Compound & System & Theory & Remark & Maxwellian EII rate coefficient at kT_e = 2 eV [m³/s] & Maxwellian EII rate coefficient at kT_e = 3 eV [m³/s] & Maxwellian EII rate coefficient at kT_e = 5 eV [m³/s] & Maxwellian EII rate coefficient at kT_e = 10 eV [m³/s] \\
\hline
gaseous SnF3(OH) & name: trifluoro(hydroxo)tin & binary-encounter-Bethe (BEB) theory on Hartree-Fock orbitals with an ωB97M-V threshold & not checked against measurements & 1.7e-17 & 2.8e-16 & 3.4e-15 & 2.8e-14 \\
gaseous AlH2(OH2) & name: aquadihydridoaluminium & binary-encounter-Bethe (BEB) theory on Hartree-Fock orbitals with an ωB97M-V threshold & not checked against measurements & 1.2e-15 & 5.3e-15 & 2.1e-14 & 7.2e-14 \\
gaseous SbOF & name: fluorooxoantimony & binary-encounter-Bethe (BEB) theory on Hartree-Fock orbitals with an ωB97M-V threshold & not checked against measurements & 1e-16 & 9.3e-16 & 6.7e-15 & 3.8e-14 \\
gaseous SiCl2 & name: silicon dichloride & binary-encounter-Bethe (BEB) theory on Hartree-Fock orbitals with an ωB97M-V threshold & not checked against measurements & 2.2e-16 & 2e-15 & 1.3e-14 & 6.9e-14 \\
gaseous WF5Cl & name: chloropentafluorotungsten & binary-encounter-Bethe (BEB) theory on Hartree-Fock orbitals with an ωB97M-V threshold & not checked against measurements; Hartree-Fock's electronic state may differ from DFT's & 4.3e-17 & 5.6e-16 & 5.6e-15 & 4.3e-14 \\
gaseous CF3OCH3 & name: methyl trifluoromethyl ether & binary-encounter-Bethe (BEB) theory on Hartree-Fock orbitals with an ωB97M-V threshold & not checked against measurements & 2.8e-17 & 3.7e-16 & 3.9e-15 & 3.1e-14 \\
gaseous SiMe2(SH) & name: dimethyl(sulfanyl)silicon & binary-encounter-Bethe (BEB) theory on Hartree-Fock orbitals with an ωB97M-V threshold & not checked against measurements & 7.4e-16 & 4.3e-15 & 2.3e-14 & 1e-13 \\
gaseous HNC & name: hydrogen isocyanide & binary-encounter-Bethe (BEB) theory on Hartree-Fock orbitals with an ωB97M-V threshold & not checked against measurements & 3.7e-17 & 4.4e-16 & 3.6e-15 & 2.2e-14 \\
gaseous SiMe3(CH2tBu) & name: trimethyl(neopentyl)silane & binary-encounter-Bethe (BEB) theory on Hartree-Fock orbitals with an ωB97M-V threshold & not checked against measurements & 3.8e-16 & 3.7e-15 & 2.8e-14 & 1.6e-13 \\
gaseous TaOCl3 & name: trichlorooxotantalum & binary-encounter-Bethe (BEB) theory on Hartree-Fock orbitals with an ωB97M-V threshold & not checked against measurements; Hartree-Fock's electronic state may differ from DFT's & 1.5e-16 & 1.7e-15 & 1.4e-14 & 8.4e-14 \\
gaseous P(NCO)3 & name: tris(isocyanato)phosphine & binary-encounter-Bethe (BEB) theory on Hartree-Fock orbitals with an ωB97M-V threshold & not checked against measurements & 1.8e-16 & 1.6e-15 & 1.2e-14 & 7.4e-14 \\
gaseous SiH3Cl & name: chlorosilane & binary-encounter-Bethe (BEB) theory on Hartree-Fock orbitals with an ωB97M-V threshold & not checked against measurements & 1.2e-16 & 1.3e-15 & 9.5e-15 & 5.3e-14 \\
gaseous c-C4H2F4 & name: 3,3,4,4-tetrafluorocyclobutene & binary-encounter-Bethe (BEB) theory on Hartree-Fock orbitals with an ωB97M-V threshold & not checked against measurements & 5e-17 & 6e-16 & 5.6e-15 & 4.2e-14 \\
gaseous GeMe(OH) & name: hydroxo(methyl)germanium & binary-encounter-Bethe (BEB) theory on Hartree-Fock orbitals with an ωB97M-V threshold & not checked against measurements & 3.6e-16 & 2.3e-15 & 1.3e-14 & 6.1e-14 \\
gaseous C(OH) & name: hydroxocarbon & binary-encounter-Bethe (BEB) theory on Hartree-Fock orbitals with an ωB97M-V threshold & not checked against measurements & 1.4e-16 & 8.8e-16 & 4.8e-15 & 2.3e-14 \\
gaseous SiH(NCO) & name: hydrido(isocyanato)silicon & binary-encounter-Bethe (BEB) theory on Hartree-Fock orbitals with an ωB97M-V threshold & not checked against measurements & 3e-16 & 2e-15 & 1.2e-14 & 5.5e-14 \\